chalcopyrite-type ZnGeP₂, species: H2O, start: crystal | r²SCAN | energy release (−ΔE) on reactive uptake of H₂O: 0.69 eV per molecule | first-step H₂O uptake by mass: 90.1 %